rhombohedral Pb3HgSe4 in R-3m, No. 166 by GFN1-xTB (tight binding) => elastic modulus C44 73.16 GPa, Poisson's ratio from the Hill-averaged bulk and shear moduli 0.300, vL (polycrystal) 3.888 km s⁻¹, transverse elastic wave velocity in the polycrystal 2.079 km s⁻¹, elastic Debye temperature θD 235.8 K